First-principles data

CaHgBr2 (space group R-3m) was studied in DFT (LDA) (remark: doubtful: it relaxed to a cell whose proportions differ from the given one's by over 8%), where its mean electron effective mass equals 0.51 m_e.
Within rVV10, MgSnAt$_{4}$ (space group C2/m) is found to have a mean electron effective mass of 0.25 m_e.
A sheet of WMoS4 (space group Pc) (2 layers) was studied in HSEsol, where its mean electron effective mass equals 0.36 m_e.
ordered Ba$_{0.5}$Sr$_{0.5}$Ca$_{2}$P$_{2}$ (space group C2/m) was studied in DFT (LDA) (remark: doubtful), where its mean electron effective mass equals 0.60 m_e.
A sheet of In3Ga3Se4Te2 (space group Cm) (1 layer) was studied in rev-vdW-DF2, where its mean electron effective mass equals 0.16 m_e.
CaMg5P4 (space group P-3m1) was studied in BEEF-vdW, where its mean electron effective mass equals 0.44 m_e.
Within DFT (r2SCAN), Cs$_{3}$RbOBr$_{2}$ (space group Immm) is found to have a mean electron effective mass of 0.41 m_e.
KCuH$_{2}$ (space group I$\bar{4}$2d) was studied in DFT (LDA), where its mean electron effective mass equals 0.39 m_e.
La$_{3}$YO$_{6}$ (space group Cm) was studied in hybrid DFT (HSE06), where its mean electron effective mass equals 1.04 m_e.
Within r2SCAN+D3(BJ)-ATM, ordered Cs$_{0.5}$Rb$_{0.5}$InO (space group Cm) is found to have a mean electron effective mass of 0.45 m_e.
Within DFT (r2SCAN), Li3PSO3 (space group Cm) is found to have a mean electron effective mass of 0.65 m_e.
Within DFT (PBEsol), AgBC$_{4}$P$_{3}$N (space group R3m) is found to have a mean electron effective mass of 1.86 m_e.
Cs2ZnSnTe4 (space group I-42m) was studied in DFT (PBEsol), where its mean electron effective mass equals 0.36 m_e.
LiAlSnSe$_{4}$ (space group Imma) was studied in DFT (r2SCAN), where its mean electron effective mass equals 0.39 m_e.
Within r2SCAN+D3(BJ), a two-dimensional structure of Zr$_{2}$TiS$_{4}$Se$_{2}$ (space group Cm) (2-layer) (remark: doubtful) is found to have a mean electron effective mass of 0.55 m_e.
Within rVV10, CdSn$_{2}$I$_{6}$ (space group C2/m) is found to have a mean electron effective mass of 0.34 m_e.